Relaxed structures from a DFT study of an ordered monolayer of the carboxylic acid C12H25NO2 (R-COOH → RCOO* + ½ H2, R = 11-aminoundecyl) on bare Rh(111)

They can include metastable forms, forms that only their symmetry keeps from distorting, and reference structures, such as a clean host or a free molecule. Many lattices were held, and may come from another functional. Learned potentials proposed many of the starting structures, and made any amorphous part.

A slab (12 C, 24 H, 1 N, 2 O and 12 Rh atoms), relaxed in rev-vdW-DF2 with the first 6 atoms held:
51
Lattice="0 4.6394 0 -4.0178 -2.3197 0 0 0 42" pbc="T T F"
Rh -1.339 -0.773 1
Rh -2.679 1.546 1
Rh 0 1.546 1
Rh -2.679 -1.547 3.187
Rh -1.339 0.773 3.187
Rh 0 3.093 3.187
Rh -2.682 -0.005 5.353
Rh -4.017 2.308 5.382
Rh -1.346 2.324 5.382
Rh -4.017 -0.778 7.477
Rh -2.665 1.544 7.582
Rh -1.332 3.869 7.582
O -1.558 -0.672 9.646
O -2.695 1.3 9.65
C -2.296 0.216 10.195
C -2.779 -0.069 11.6
H -2.886 -1.164 11.683
H -3.78 0.386 11.694
H -0.857 0.006 12.613
H -1.745 1.541 12.634
C -1.867 0.445 12.721
H -2.594 -1.011 14.14
C -2.449 0.087 14.088
H -3.464 0.524 14.173
H -0.593 0.101 15.21
C -1.61 0.535 15.283
H -1.473 1.635 15.252
H -2.389 -0.965 16.631
C -2.242 0.134 16.615
H -3.259 0.57 16.681
H -0.417 0.116 17.783
C -1.435 0.551 17.843
H -1.293 1.65 17.838
H -2.234 -0.972 19.156
C -2.089 0.127 19.158
H -3.107 0.562 19.217
H -0.278 0.084 20.342
C -1.293 0.527 20.399
H -1.142 1.625 20.405
H -2.131 -0.997 21.687
C -1.957 0.098 21.707
H -2.961 0.561 21.776
H -0.146 -0.044 22.89
C -1.133 0.452 22.944
H -0.929 1.542 22.955
H -2.052 -1.024 24.23
C -1.807 0.054 24.252
H -2.771 0.6 24.348
N -0.896 0.284 25.386
H -0.675 1.283 25.455
H -1.355 0.032 26.265

A slab (12 C, 24 H, 1 N, 2 O and 12 Rh atoms), relaxed in rev-vdW-DF2 with the first 6 atoms held:
51
Lattice="0 4.6394 0 -4.0178 -2.3197 0 0 0 42" pbc="T T F"
Rh -1.339 -0.773 1
Rh -2.679 1.546 1
Rh 0 1.546 1
Rh -2.679 -1.547 3.187
Rh -1.339 0.773 3.187
Rh 0 3.093 3.187
Rh -2.676 0.008 5.378
Rh -4.01 2.322 5.356
Rh -1.329 2.315 5.377
Rh -1.322 3.871 7.475
Rh -4.007 -0.777 7.578
Rh -2.674 1.551 7.578
O -3.785 -0.873 9.646
O -2.649 1.795 9.645
C -3.054 2.874 10.195
C -2.58 3.147 11.606
H -2.466 -0.399 11.7
H -1.583 2.685 11.703
H -0.488 0.758 12.609
H -3.637 1.532 12.607
C -3.502 -2.014 12.715
C -2.923 2.949 14.092
H -2.785 -0.594 14.176
H -1.905 2.515 14.165
H -0.757 0.578 15.22
H -3.901 1.361 15.2
C -3.759 2.457 15.273
C -3.118 2.803 16.617
H -2.969 -0.74 16.677
H -2.102 2.362 16.659
H -0.913 0.463 17.804
C -3.916 2.339 17.836
H -0.047 3.562 17.788
H -3.085 -0.836 19.193
H -2.228 2.259 19.188
C -3.242 2.706 19.158
H -1.023 0.395 20.362
H -0.16 3.492 20.369
C -0.008 4.589 20.395
H -3.161 -0.889 21.716
C -3.345 2.657 21.708
H -2.344 2.184 21.753
C -0.135 -0.048 22.946
H -1.125 0.447 22.918
H -0.337 3.501 22.932
H -3.209 -0.926 24.255
H -2.497 2.083 24.322
C -3.46 2.636 24.254
N -0.336 0.061 25.396
H -0.557 3.701 25.447
H -3.88 -2.028 26.273

A slab (12 C, 24 H, 1 N, 2 O and 12 Rh atoms), relaxed in rev-vdW-DF2 with the first 6 atoms held:
51
Lattice="0 4.6394 0 -4.0178 -2.3197 0 0 0 42" pbc="T T F"
Rh -1.339 -0.773 1
Rh -2.679 1.546 1
Rh 0 1.546 1
Rh -2.679 -1.547 3.187
Rh -1.339 0.773 3.187
Rh 0 3.093 3.187
Rh -2.675 -0.003 5.356
Rh -0.006 -0.004 5.379
Rh -1.331 2.319 5.377
Rh -2.672 1.537 7.478
Rh -4.006 -0.778 7.562
Rh -1.337 3.861 7.592
O -3.833 -0.835 9.614
O -1.558 -0.862 9.682
C -2.711 -0.96 10.214
C -2.827 -1.337 11.673
H -2.858 2.195 11.681
H -3.823 -1.007 12.01
H -0.767 3.39 12.348
C -1.752 -0.844 12.636
H -1.668 0.256 12.57
H -2.18 2.283 14.123
C -2.122 3.388 14.063
H -3.15 -0.893 14.272
H -0.185 3.472 15.049
H -1.083 0.357 15.078
C -1.2 3.899 15.169
H -2.771 -0.655 16.639
H -1.875 2.464 16.643
C -1.75 3.562 16.555
H -0.752 0.523 17.616
H -3.919 1.294 17.692
C -0.91 4.071 17.724
C -1.561 -0.853 19.077
H -2.565 -0.383 19.099
H -1.74 2.697 19.178
H -0.572 0.729 20.173
C -0.749 -0.361 20.274
H -3.764 1.487 20.258
C -1.425 -0.644 21.615
H -2.416 -0.15 21.634
H -1.627 2.909 21.703
H -0.388 0.9 22.726
C -0.601 -0.185 22.817
H -3.636 1.628 22.816
C -1.287 -0.449 24.153
H -2.251 0.106 24.183
H -1.536 3.116 24.238
H -0.151 0.891 25.227
N -0.387 -0.106 25.266
H -0.863 -0.25 26.16

A slab (24 C, 48 H, 2 N, 4 O and 28 Rh atoms), relaxed in rev-vdW-DF2 with the first 14 atoms held:
106
Lattice="-6.6964 -6.9591 0 4.0178 -2.3197 0 0 0 42" pbc="T T F"
Rh -2.678 -7.732 1
Rh -4.018 -5.413 1
Rh -1.339 -5.413 1
Rh -2.679 -3.093 1
Rh 0 -3.093 1
Rh 2.679 -3.093 1
Rh 1.339 -0.773 1
Rh -5.357 -6.186 3.187
Rh -2.678 -6.186 3.187
Rh 0 -6.186 3.187
Rh -1.339 -3.866 3.187
Rh 1.339 -3.866 3.187
Rh 0 -1.546 3.187
Rh 2.679 -1.546 3.187
Rh -0.01 -4.642 5.348
Rh -1.338 -2.311 5.34
Rh -2.676 -9.269 5.366
Rh -4.024 -6.955 5.395
Rh -1.333 -6.958 5.39
Rh -2.682 -4.645 5.352
Rh 1.353 -2.315 5.382
Rh -2.679 -7.733 7.499
Rh -2.677 -3.07 7.467
Rh -0.003 -3.118 7.483
Rh -4.015 -5.415 7.607
Rh -1.338 -5.405 7.574
Rh 2.679 -3.111 7.578
Rh 1.334 -0.776 7.598
O -1.511 -5.081 9.615
O 2.871 -3.291 9.644
O -3.785 -5.177 9.692
O 1.126 -0.809 9.67
C -2.651 -4.82 10.151
C -0.012 -0.918 10.236
H -2.544 -2.884 10.829
C -2.574 -3.878 11.329
H -3.655 -8.264 11.735
C -0.053 -0.947 11.743
H -1.585 -4.001 11.797
H -0.647 -6.152 11.874
H -0.919 -1.558 12.045
H 0.865 -1.423 12.127
H -1.943 -8.249 12.18
C -2.887 -8.807 12.317
C -3.683 -3.863 12.376
H 0.473 -4.046 12.643
H -3.655 -4.788 12.981
C 0.529 -4.956 13.275
H -2.457 -2.648 13.68
C -3.285 -8.85 13.793
H -4.232 -6.91 13.803
H 2.474 -2.474 13.895
H -1.486 -4.812 14.069
H -2.546 -6.89 14.332
C -3.488 -7.467 14.405
C -0.445 -4.816 14.442
H 0.159 -0.124 14.371
H -0.274 -2.662 14.587
H -0.362 -5.699 15.105
C -0.187 -3.544 15.254
H 0.862 -3.547 15.611
H -4.919 -5.579 15.837
C -3.949 -7.508 15.863
H 1.811 -1.135 15.936
H -2.173 -3.362 16.096
H -3.233 -5.531 16.364
C -1.123 -3.37 16.448
H -3.201 -8.052 16.472
C -4.17 -6.116 16.452
H -0.934 -1.216 16.593
H -1.035 -4.25 17.114
C -0.852 -2.1 17.255
H 0.195 -2.112 17.617
H -1.584 -6.509 17.833
C -4.626 -6.115 17.911
H -5.564 -6.696 18.008
H 1.176 -4.226 18.076
H -3.903 -4.121 18.314
C -1.798 -1.941 18.444
C -0.819 -7.021 18.45
H -3.875 -6.639 18.534
H 2.415 -2.112 18.686
H -1.735 -2.842 19.084
C 2.491 -3.027 19.306
H -0.485 -0.743 19.679
H -2.22 -5.025 19.809
C -1.231 -6.953 19.921
H -2.167 -7.527 20.074
H 0.489 -2.88 20.12
H -0.489 -4.951 20.186
C -1.418 -5.512 20.393
H -4.476 -5.126 20.542
C 1.53 -2.943 20.489
H -5.108 -7.772 20.892
H 1.599 -3.882 21.073
C 1.783 -1.764 21.419
H 2.854 -1.755 21.715
C -1.739 -5.383 21.878
H -2.676 -5.93 22.1
H -1.075 -3.432 22.129
N -1.942 -3.972 22.246
H -0.927 -5.878 22.453
N 0.865 -1.838 22.573
H 0.938 -0.995 23.148
H -2.192 -3.895 23.235
H 1.138 -2.623 23.172

A slab (24 C, 48 H, 2 N, 4 O and 28 Rh atoms), relaxed in rev-vdW-DF2 with the first 14 atoms held:
106
Lattice="-1.3393 6.9591 0 -5.3571 -4.6394 0 0 0 42" pbc="T T F"
Rh -5.357 -3.093 1
Rh -4.018 -0.773 1
Rh -1.339 -0.773 1
Rh -5.357 1.546 1
Rh -2.679 1.546 1
Rh -4.018 3.866 1
Rh -1.339 3.866 1
Rh -5.357 -1.546 3.187
Rh -2.679 -1.546 3.187
Rh -4.018 0.773 3.187
Rh -1.339 0.773 3.187
Rh -5.357 3.093 3.187
Rh -2.679 3.093 3.187
Rh -1.339 5.413 3.187
Rh -5.356 -4.639 5.349
Rh -4.013 -2.318 5.332
Rh -5.367 0.003 5.396
Rh -2.676 0.008 5.384
Rh -4.02 2.306 5.377
Rh -1.347 2.321 5.362
Rh -2.669 4.64 5.373
Rh -5.33 -3.076 7.478
Rh -4.01 -0.791 7.509
Rh -1.334 -0.776 7.527
Rh -4.036 3.876 7.495
Rh -2.686 1.545 7.595
Rh -5.361 1.551 7.574
Rh -1.336 3.826 7.619
O -1.152 -0.728 9.543
O -5.574 1.671 9.636
O -2.673 1.682 9.687
O -1.42 3.572 9.735
C -1.377 6.262 10.163
C -2.061 2.617 10.299
H -2.239 -0.203 11.677
H -3.261 5.043 11.65
C -1.486 6.254 11.663
C -2.065 2.574 11.829
H -5.134 -4.373 12.04
H -6.136 0.859 12.046
C -1.577 -0.972 12.105
H -3.814 1.323 12.051
H -1.347 1.788 12.127
H -4.159 3.043 12.101
H -1.655 3.525 12.2
C -3.441 2.28 12.454
H -3.525 -2.254 13.48
H -3.845 -0.525 13.514
C -1.754 -1.034 13.61
C -3.209 -1.31 13.964
C -3.437 2.249 13.995
H -2.441 5.143 14.044
H -1.423 -0.086 14.076
H -5.216 1.027 14.2
H -5.53 2.756 14.234
H -2.73 1.477 14.349
H -3.048 3.206 14.387
C -4.827 1.983 14.598
H -5.267 -2.587 15.284
H -5.563 -0.851 15.338
C -3.475 -1.391 15.457
C -4.941 -1.653 15.78
H -2.845 -2.185 15.901
H -3.145 -0.453 15.942
C -4.901 1.939 16.133
H -1.357 5.395 16.206
H -0.295 0.17 16.264
H -4.23 1.15 16.518
C -6.328 1.693 16.649
H -4.516 2.885 16.555
H -1.673 1.731 17.126
H -1.937 3.471 17.189
C -5.211 -1.745 17.276
C -1.322 2.658 17.62
H -4.594 -2.554 17.71
H -4.862 -0.817 17.766
H -2.948 5.092 18.141
H -1.871 -0.131 18.192
C -6.48 1.617 18.173
C -1.235 -0.936 18.605
H -5.845 0.804 18.571
H -6.099 2.542 18.644
H -3.393 1.412 19.044
C -1.563 2.568 19.125
H -3.652 3.155 19.075
H -0.945 1.751 19.539
C -3.026 2.351 19.502
H -1.188 3.487 19.611
H -3.263 -2.211 20.022
H -3.558 -0.474 20.009
C -1.458 -1.013 20.119
C -2.928 -1.256 20.469
H -2.171 5.141 20.548
H -1.104 -0.08 20.596
H -4.993 1.22 21.042
C -3.235 2.3 21.012
H -2.585 1.503 21.431
N -4.657 2.136 21.36
H -2.882 3.245 21.457
H -4.872 -2.518 21.781
C -3.236 -1.307 21.961
N -4.669 -1.582 22.152
H -2.574 -2.056 22.446
H -3.007 -0.334 22.431
H -4.766 2.125 22.379
H -4.905 -1.604 23.147

A slab (24 C, 48 H, 2 N, 4 O and 28 Rh atoms), relaxed in rev-vdW-DF2 with the first 14 atoms held:
106
Lattice="-6.6964 -6.9591 0 4.0178 -2.3197 0 0 0 42" pbc="T T F"
Rh -2.678 -7.732 1
Rh -4.018 -5.413 1
Rh -1.339 -5.413 1
Rh -2.679 -3.093 1
Rh 0 -3.093 1
Rh 2.679 -3.093 1
Rh 1.339 -0.773 1
Rh -5.357 -6.186 3.187
Rh -2.678 -6.186 3.187
Rh 0 -6.186 3.187
Rh -1.339 -3.866 3.187
Rh 1.339 -3.866 3.187
Rh 0 -1.546 3.187
Rh 2.679 -1.546 3.187
Rh -1.345 -6.964 5.343
Rh -4.013 -6.971 5.38
Rh -2.676 -4.628 5.353
Rh 0.013 -4.636 5.351
Rh -1.331 -2.316 5.359
Rh 1.348 -2.307 5.382
Rh 4.012 -2.323 5.404
Rh -3.988 -5.387 7.475
Rh -1.337 -5.408 7.498
Rh -0.013 -3.104 7.482
Rh -5.362 -7.719 7.579
Rh -2.664 -7.712 7.58
Rh -2.688 -3.105 7.591
Rh 2.652 -3.114 7.592
O -2.255 -7.698 9.629
O -5.305 -7.441 9.632
O 2.487 -3.307 9.665
O -2.648 -2.973 9.672
C -5.58 -6.31 10.164
C 1.896 -4.275 10.246
H -3.838 -5.972 11.239
C -4.915 -6.038 11.493
H -1.225 -6.224 11.588
C 1.754 -4.219 11.753
H 0.68 -4.021 11.949
H 2.467 -2.196 11.959
H -5.015 -6.941 12.121
H -2.075 -2.914 12.147
C -1.332 -7.106 12.247
H -0.331 -1.108 12.3
C 2.62 -3.174 12.45
H -2.401 -7.179 12.508
H -3.45 -4.511 13.238
C -0.499 -6.926 13.516
H -0.825 -4.8 13.795
C 2.312 -3.079 13.945
H -4.583 -5.529 14.129
H 1.234 -2.858 14.082
H -3.729 -7.993 14.187
C -0.906 -5.737 14.384
H -1.535 -1.745 14.423
H -6.5 -6.876 14.549
H -1.972 -5.83 14.661
C 3.134 -2.016 14.671
H -3.012 -3.199 15.371
C -0.059 -5.62 15.651
H -0.372 -3.506 16.002
H -0.132 -6.568 16.221
C 2.805 -1.9 16.159
H 1.717 -1.726 16.28
H -3.335 -6.779 16.362
C -0.458 -4.46 16.562
H -2.033 -7.915 16.748
H 3.016 -2.866 16.66
H -1.525 -4.557 16.835
C -3.122 -7.743 16.866
H 1.452 -4.277 17.564
C 0.384 -4.375 17.834
H 0.064 -2.266 18.198
C -3.456 -7.618 18.352
H 0.3 -5.331 18.39
H -4.55 -7.483 18.472
H -2.986 -5.515 18.538
C -0.019 -3.223 18.753
H -3.209 -8.569 18.865
H -1.635 -6.594 18.917
C -2.729 -6.466 19.045
H -1.087 -3.326 19.021
H 1.883 -3.024 19.765
C 0.816 -3.136 20.03
H 0.459 -1.026 20.392
C -3.052 -6.35 20.535
H 0.741 -4.093 20.585
H -4.149 -6.262 20.671
H -2.642 -4.222 20.69
C 0.388 -1.986 20.939
H -2.753 -7.284 21.048
H -1.264 -5.262 21.09
C -2.363 -5.161 21.203
H -0.677 -2.112 21.215
H 2.277 -1.703 21.954
C 1.218 -1.878 22.213
C -2.696 -5.028 22.684
H 1.182 -2.853 22.75
H -3.786 -4.888 22.804
N 0.758 -0.739 23.025
H -2.439 -5.981 23.195
H -1.003 -3.958 23.157
N -2.018 -3.853 23.263
H -0.206 -0.9 23.334
H -5.366 -7.597 23.866
H -2.197 -3.797 24.269

A slab (12 C, 24 H, 1 N, 2 O and 16 Rh atoms), relaxed in rev-vdW-DF2 with the first 8 atoms held:
55
Lattice="-2.6785 -4.6394 0 4.0178 -2.3197 0 0 0 42" pbc="T T F"
Rh 1.339 -5.413 1
Rh 0 -3.093 1
Rh 2.679 -3.093 1
Rh 1.339 -0.773 1
Rh -1.339 -3.866 3.187
Rh 1.339 -3.866 3.187
Rh 0 -1.547 3.187
Rh 2.679 -1.547 3.187
Rh -2.675 -4.636 5.352
Rh 0.015 -4.641 5.387
Rh -1.335 -2.324 5.363
Rh 1.335 -2.323 5.364
Rh 2.687 -3.083 7.492
Rh 1.342 -0.798 7.495
Rh 1.349 -5.427 7.568
Rh 0.006 -3.09 7.588
O 1.546 -5.51 9.631
O -0.201 -2.989 9.671
C -1.35 -3.041 10.228
H 2.149 -3.066 11.38
C -1.422 -2.848 11.723
H -0.228 -1.051 11.978
H 1.617 -5.543 12.058
C 2.734 -3.678 12.093
H -0.629 -3.44 12.21
H 2.095 -1.272 13.217
C 2.239 -3.41 13.516
H 1.157 -3.642 13.566
C 2.467 -1.975 13.99
H 0.876 -6.426 14.08
H 2.726 -4.111 14.223
H -0.875 -4.152 15.034
H 0.693 -1.791 15.214
C 1.786 -1.655 15.322
C -0.604 -4.88 15.825
H 0.486 -4.761 15.982
H 2.105 -2.39 16.087
H -1.3 -2.379 16.8
H -2.437 -4.628 16.945
C -1.348 -4.52 17.111
C -1.048 -3.104 17.601
H 0.041 -2.993 17.77
H -1.091 -5.245 17.909
H 2.221 -2.904 18.531
H 1.129 -5.164 18.709
C 2.216 -5.043 18.876
C 2.507 -3.613 19.331
H -0.423 -1.166 19.489
H -1.533 -3.44 19.678
H 0.683 -3.397 20.472
C 1.767 -3.226 20.606
N 1.965 -1.799 20.907
H 0.288 -6.227 20.957
H 2.096 -3.901 21.429
H 1.566 -1.56 21.818

A slab (12 C, 24 H, 1 N, 2 O and 16 Rh atoms), relaxed in rev-vdW-DF2 with the first 8 atoms held:
55
Lattice="2.6785 4.6394 0 -5.3571 0 0 0 0 42" pbc="T T F"
Rh -2.679 1.546 1
Rh 0 1.546 1
Rh -1.339 3.866 1
Rh 1.339 3.866 1
Rh -4.018 0.773 3.187
Rh -1.339 0.773 3.187
Rh -2.679 3.093 3.187
Rh 0 3.093 3.187
Rh -2.678 0.014 5.363
Rh 0 0.014 5.361
Rh -1.34 2.322 5.396
Rh 1.34 2.33 5.369
Rh -1.339 3.863 7.501
Rh 1.34 3.883 7.493
Rh -2.682 1.544 7.6
Rh 0.004 1.544 7.59
O -2.884 1.688 9.671
O 0.195 1.692 9.651
C -4.029 1.882 10.21
H -0.628 3.327 11.403
H 1.944 3.376 11.544
C 1.332 2.456 11.612
C -0.05 2.786 12.173
H -3.459 1.774 12.272
H -0.613 1.853 12.366
H -1.947 4.472 13.234
H 0.589 4.564 13.214
C 0.035 3.632 13.443
C -1.333 3.991 14.021
H 0.635 3.108 14.212
H -1.873 3.063 14.297
H -0.573 1.089 15.03
H -3.402 1.207 14.951
C -3.934 0.276 15.236
C 0.057 0.634 15.819
H -0.632 4.445 16.02
H 2.212 4.345 16.123
H 0.653 2.516 16.703
H -1.868 2.371 16.817
C 0.139 1.584 17.013
C -1.225 1.935 17.606
H -4.578 1.137 17.798
H -1.736 1.003 17.924
H -0.655 3.837 18.458
H -3.164 3.666 18.593
C -1.148 2.901 18.789
C -2.518 3.228 19.38
H -0.494 2.481 19.577
H -3.024 2.298 19.704
H -4.612 0.476 20.259
H -1.71 0.249 20.403
C -2.459 4.182 20.567
N 1.55 4.417 21.101
H -1.847 3.733 21.369
H -1.095 0.394 21.916

A slab (12 C, 24 H, 1 N, 2 O and 16 Rh atoms), relaxed in rev-vdW-DF2 with the first 8 atoms held:
55
Lattice="-2.6785 -4.6394 0 4.0178 -2.3197 0 0 0 42" pbc="T T F"
Rh 1.339 -5.413 1
Rh 0 -3.093 1
Rh 2.679 -3.093 1
Rh 1.339 -0.773 1
Rh -1.339 -3.866 3.187
Rh 1.339 -3.866 3.187
Rh 0 -1.547 3.187
Rh 2.679 -1.547 3.187
Rh -0.003 -4.642 5.359
Rh 2.681 -4.633 5.357
Rh 1.355 -2.321 5.386
Rh 0.004 -0.003 5.364
Rh 1.345 -5.397 7.495
Rh 0.003 -3.114 7.493
Rh -1.337 -5.408 7.561
Rh 2.688 -3.105 7.595
O 1.165 -0.686 9.618
O 2.914 -3.179 9.686
C 0.048 -0.777 10.233
H -0.632 -4.478 11.658
C 0.138 -0.833 11.744
H 0.451 -1.868 11.983
H 3.149 -3.01 12.171
C -1.516 -4.485 12.32
H -1.935 -3.46 12.293
H 0.815 -3.81 13.527
C -1.069 -4.841 13.739
H 2.011 -1.234 13.736
C 0.001 -3.89 14.277
H -1.938 -4.856 14.427
H -0.422 -2.871 14.377
H 2.458 -3.249 15.343
H 1.037 -5.343 15.499
C 0.605 -4.329 15.611
C 1.683 -3.375 16.127
H 1.244 -2.37 16.279
H -0.197 -4.426 16.37
H 0.177 -0.427 17.116
H -1.223 -2.524 17.262
C 2.353 -3.841 17.421
C 3.436 -2.882 17.913
H 2.994 -1.88 18.077
H 1.59 -3.97 18.213
H -0.712 -4.591 18.85
H 0.552 -2.028 19.034
C 0.115 -1.024 19.194
C -1.471 -4.695 19.649
H -1.905 -3.688 19.803
H -0.646 -1.144 19.992
H 2.311 -1.519 20.798
C -0.765 -5.135 20.927
N 0.368 -4.242 21.222
H 0.045 -3.271 21.271
H -1.514 -5.185 21.75
H 0.782 -4.464 22.131
